AsGa, titanium on the gallium site, charge state -1, 2 unpaired electrons, free-carrier scattering neglected, defect concentration 1 × 10²⁰ cm⁻³ / HSE06 (partly with r2SCAN force constants) + T-matrix and Boltzmann transport (remark: the same calculation in r2SCAN missed its lab check on dopants that give free carriers; the defect's scattering is probably a little low; leaves out scattering by the defect's spin or reorientation; from a small supercell, whose images affect the defect strongly) / mode-averaged phonon-defect scattering rate at 0.5 THz with only the interatomic force constants (IFCs) perturbed: 0.045 ns⁻¹ / mode-averaged phonon-defect scattering rate at 1 THz with only the interatomic force constants (IFCs) perturbed: 0.89 ns⁻¹ / mode-averaged phonon-defect scattering rate at 1.5 THz with only the interatomic force constants (IFCs) perturbed: 8.0 ns⁻¹ / mode-averaged phonon-defect scattering rate at 2 THz with only the interatomic force constants (IFCs) perturbed: 59 ns⁻¹ / mode-averaged phonon-defect scattering rate at 3 THz with only the interatomic force constants (IFCs) perturbed: 30 ns⁻¹ / mode-averaged phonon-defect scattering rate at 4 THz with only the interatomic force constants (IFCs) perturbed: 2.3 ns⁻¹
corundum (Al₂O₃), magnesium-vacancy pair (Mg(Al)–V(Al)), lowest-energy structure taken separately for each charge / DD-r2SCAN (remark: the pair may not be bound; the supercell may bias an open shell's anisotropy; not checked against measurements) / sensitivity of the defect formation energy to biaxial tensile strain in the (001) plane, charge state -2, electron chemical potential at the VBM: -353 meV/% / lowest slope of formation energy vs. tensile strain among defect orientations, uniaxial stress along [100], charge -2, Fermi level at the valence band maximum: -148 meV/% / max ∂E_form/∂ε for [100] uniaxial stress, tension positive, maximum taken over orientations, charge state q = -2, ε_F = VBM: -106 meV/%
Si-O bond breaking by F⁻(aq) in SiO₂ modeled as a SiF₃-OSi(OH)₃ cluster, no added explicit water, 1 mol L⁻¹ etchant, associative reaction path / ωB97M-V/C-PCM//B3LYP-D4 (remark: this method missed its lab check; with so few waters the separated reactants lie too high, so the etchant seems too reactive) / reactant-complex free energy at 25 °C, referenced to the free reactants: -47.5 kJ/mol / free energy of the Si–F bond-forming transition state TS1 relative to the isolated reactants at 25 °C: -43.6 kJ/mol / Gibbs free energy of the intermediate (adduct) relative to the separated reactants at 25 °C: -112.1 kJ/mol / Gibbs free energy of the product complex relative to the separated reactants at 25 °C: 53.6 kJ/mol
amorphous In-Ga-O with In:Ga = 3:1, O atom (bonded to 3 In; 2.93 Å from the defect) at an O vacancy holding one H (charge +1; as H on metal; the missing O was bonded to 3 In and 1 Ga; nearest metals In at 2.1 Å, In at 2.1 Å, Ga at 2.4 Å, In at 2.6 Å and In at 3.6 Å) / HSE06 on r2SCAN geometries (remark: such values missed their lab check; a learned potential made the glass) / C_Q (e²qQ/h) of ¹⁷O: 5.46 MHz
NiCp(NO) adsorbed on Ni-terminated δ-Ni2Si(100) (axes b < a < c) precovered with 13.4 Si per nm², supercell area of 1.05 nm² / rev-vdW-DF2 (remark: this method missed its lab check on clean surfaces; an adsorbed state may be short-lived) / adsorption energy (negative values indicate binding): -2.79 eV
Al₂Pt (Fm3̄m), CaF2 prototype, biaxial strain ε_xx = ε_yy > 0 with σ_zz = 0, z normal to (100) / r2SCAN (remark: past the first instability in r2SCAN) / ΔV/V_0 at 12% biaxial strain: 13.6 % / ΔV/V_0 at 14% biaxial strain: 16.3 % / ΔV/V_0 at 16% biaxial strain: 19.2 % / ΔV/V_0 at 18% biaxial strain: 22.3 % / ΔV/V_0 at 20% biaxial strain: 25.7 % / ΔV/V_0 at 22% biaxial strain: 29.0 %
SiHCl₃* → SiHCl₂* + Cl* over RuSi(110) in the CsCl structure type, Ru/Si-terminated, carrying 2.1 TMM/nm², 0.97 nm² cell, tmm: trimethylenemethane / optB88-vdW//rev-vdW-DF2 (remark: the same calculation in rev-vdW-DF2 missed its lab check on clean surfaces' barriers; the clean surface's value is doubtful) / change in transition-state energy from the clean surface, with both energies relative to the gas: -0.14 eV
perovskite SrTiO3 with 1 Na for Sr and 1 Ta for Ti in 8 formula units, one quasi-random cell, stress-free, space group Cm, pseudocubic axes a ≤ b ≤ c, single domain at 0 K and fixed strain / LDA (remark: the same calculation in r2SCAN+rVV10 missed its lab check; a very soft mode makes the permittivity uncertain along one axis; the cell is polar, so this may be a frozen ferroelectric's response; its symmetry isn't settled; omits the quantum motion that keeps real SrTiO3 non-polar) / minimum eigenvalue of the total (electronic + ionic) dielectric tensor: 116 / principal static dielectric constant ε_2 (ε_1 ≤ ε_2 ≤ ε_3): 238 / largest principal static dielectric constant: 248